| Formula | Space group | System | Method | Remark | Result | lab value |
|---|---|---|---|---|---|---|
| zirconium disilicide | Cmcm | - | DFT-LDA | - | R(589 nm) 54.02 %; RI at 589 nm 4.468; k (589 nm) 2.995; RI at 193 nm 1.465; k (193 nm) 2.984 | refractive index = 3.544 |
| CoAg2Cu3Sn6 intermetallic | P3m1 | - | GGA-PBEsol | - | R(589 nm) 72.14 %; RI at 589 nm 2.432; k (589 nm) 4.810; RI at 193 nm 0.813; k (193 nm) 2.001 | - |
| AlRuO3 | Pm-3m | - | GGA-PBEsol | doubtful | R(589 nm) 59.88 %; RI at 589 nm 1.271; k (589 nm) 2.741 | - |
| Hf2RhAu3 intermetallic | P4mm | - | r²SCAN | - | R(589 nm) 44.31 %; RI at 589 nm 4.055; k (589 nm) 1.889; k (193 nm) 2.506 | - |
| yttrium palladium selenide YPd5Se | P4/mmm | uniaxial [001] strain of +1.5% | r²SCAN | - | R(589 nm) 52.45 %; RI at 589 nm 3.009; k (589 nm) 3.040; RI at 193 nm 1.244; k (193 nm) 1.767 | - |
| strontium phosphide SrP3 | C2/m | pressure: 1 GPa | r²SCAN | - | R(589 nm) 33.44 %; RI at 589 nm 3.656; k (589 nm) 0.541; RI at 193 nm 2.079; k (193 nm) 2.270 | - |
| cobalt palladium arsenide CoPdAs | F-43m | - | WC | - | R(589 nm) 39.71 %; RI at 589 nm 2.831; k (589 nm) 2.026; RI at 193 nm 2.330; k (193 nm) 1.644 | - |
| HfMn3Ga8 intermetallic | P3m1 | pressure: 6 GPa | GGA-PBEsol | - | R(589 nm) 57.07 %; RI at 589 nm 3.342; k (589 nm) 3.505; RI at 193 nm 0.958; k (193 nm) 2.838 | - |
| Nb2BiScBa2O9 | Cmmm | - | GGA-PBEsol | - | R(589 nm) 5.862 %; RI at 589 nm 1.627; k (589 nm) 0.108; RI at 193 nm 1.787; k (193 nm) 1.280 | - |
| bismuth tin sulfide Bi5SnS5 | C2/m | - | r²SCAN | - | R(589 nm) 55.80 %; RI at 589 nm 3.239; k (589 nm) 3.368; RI at 193 nm 0.929; k (193 nm) 1.297 | - |
| calcium cobalt oxide Ca3CoO6 | Fm-3m | - | r²SCAN | - | R(589 nm) 8.630 %; RI at 589 nm 1.818; k (589 nm) 0.133; RI at 193 nm 1.721; k (193 nm) 0.909 | - |
| TiAlO3 | Pnma | - | SCAN | doubtful: so small a gap may close between the k-points | R(589 nm) 10.51 %; RI at 589 nm 1.955; k (589 nm) 0.084; RI at 193 nm 2.425; k (193 nm) 1.175 | - |
| CaCoNiPb2 intermetallic | P42/mmc | - | GGA-PBEsol | - | R(589 nm) 49.95 %; RI at 589 nm 2.920; k (589 nm) 2.823; RI at 193 nm 1.028; k (193 nm) 2.174 | - |
| tantalum molybdenum nitride TaMoN | P4/nmm | uniaxial [001] strain of -2% | GGA-PBEsol | - | R(589 nm) 45.17 %; RI at 589 nm 3.637; k (589 nm) 2.243; RI at 193 nm 1.478; k (193 nm) 2.427 | - |
| CrSn4C5 | P3m1 | - | r2SCAN+rVV10 | - | R(589 nm) 29.58 %; RI at 589 nm 3.275; k (589 nm) 0.572; RI at 193 nm 2.290; k (193 nm) 2.175 | - |
| W3Pb intermetallic | Pm-3n | - | r²SCAN | - | R(589 nm) 55.03 %; RI at 589 nm 4.560; RI at 193 nm 1.859; k (193 nm) 2.358 | - |
| sodium praseodymium ruthenium hydride NaPrRuH6 | F-43m | - | r²SCAN | - | R(589 nm) 17.24 %; RI at 589 nm 2.420; k (589 nm) 0.027; RI at 193 nm 1.874; k (193 nm) 1.916 | - |
| Pb2Zn2SeTe3 | P-4m2 | at 3 GPa | GGA-PBEsol | - | R(589 nm) 43.65 %; RI at 589 nm 4.008; k (589 nm) 1.836; RI at 193 nm 1.352; k (193 nm) 2.063 | - |
| Nb5W4Co intermetallic | P4/mmm | - | GGA-PBEsol | - | R(589 nm) 62.25 %; RI at 589 nm 2.988; k (589 nm) 3.970; RI at 193 nm 1.018; k (193 nm) 3.141 | - |
| WTi3CN2 | Imm2 | - | GGA-PBEsol | - | R(589 nm) 53.38 %; RI at 589 nm 3.103; k (589 nm) 3.129; RI at 193 nm 1.842; k (193 nm) 2.050 | - |
| InGa3NSb3 | P3m1 | - | r²SCAN | - | R(589 nm) 35.83 %; RI at 589 nm 3.832; k (589 nm) 0.735; RI at 193 nm 1.118; k (193 nm) 2.306 | - |
| V4Mo3Ru intermetallic | P4/mmm | - | GGA-PBEsol | - | R(589 nm) 63.36 %; RI at 589 nm 3.820; k (589 nm) 4.298; RI at 193 nm 0.761; k (193 nm) 2.865 | - |
| CSe | Pnma | pressure: 0.5 GPa | SCAN0 | doubtful: the result may owe much to the strain of another method's geometry | R(589 nm) 11.97 %; RI at 589 nm 2.058; RI at 193 nm 2.760; k (193 nm) 1.075 | - |
| Mo2N | I41/amd | - | SCAN | - | R(589 nm) 54.93 %; RI at 589 nm 4.375; k (589 nm) 3.153; RI at 193 nm 1.708; k (193 nm) 2.481 | - |
| tungsten titanium selenide WTi2Se6 | P-31m | - | TM | - | R(589 nm) 50.99 %; RI at 589 nm 2.948; k (589 nm) 2.911; RI at 193 nm 1.516; k (193 nm) 1.324 | - |
| Cr3FeAl4 intermetallic | P4/mmm | - | r²SCAN | not the ground state | R(589 nm) 48.59 %; RI at 589 nm 3.478; k (589 nm) 2.647; RI at 193 nm 2.371; k (193 nm) 2.028 | - |
| Ga2B3N3P2 | I-4m2 | - | GGA-PBEsol | doubtful: it relaxed to a cell whose proportions differ from the given one's by over 8% | R(589 nm) 31.10 %; RI at 589 nm 2.798; k (589 nm) 1.348; RI at 193 nm 2.067; k (193 nm) 2.062 | - |
| cerium nickel silicide CeNiSi | P63/mmc | - | r²SCAN | doubtful: differences from other cells or methods may come from unequal k-meshes, smearings or other settings | R(589 nm) 56.98 %; RI at 589 nm 2.802; k (589 nm) 3.405 | - |
| WO2 | Pbcn | - | GGA-PBEsol | - | R(589 nm) 26.65 %; RI at 589 nm 2.458; k (589 nm) 1.203; RI at 193 nm 1.883; k (193 nm) 1.080 | - |
| ordered Ga0.6Al0.4P0.8Sb0.2 | R3m | biaxially strained by -2.25% in the (11-20) plane, cell otherwise fixed | r²SCAN | - | R(589 nm) 30.58 %; RI at 589 nm 3.473; k (589 nm) 0.059; RI at 193 nm 1.563; k (193 nm) 2.848 | - |
| BiNiRhSrSb | P4/nmm | - | GGA-PBEsol | - | R(589 nm) 40.58 %; RI at 589 nm 2.265; k (589 nm) 2.142; RI at 193 nm 1.520; k (193 nm) 2.070 | - |
| Rh3In4 intermetallic | R-3m | - | r²SCAN | - | R(589 nm) 55.70 %; RI at 589 nm 2.012; k (589 nm) 3.016; RI at 193 nm 1.857; k (193 nm) 2.107 | - |